When LiAg2NbSe4 in #111 is calculated with MS-B86bl, the E_form is -0.64 eV atom⁻¹.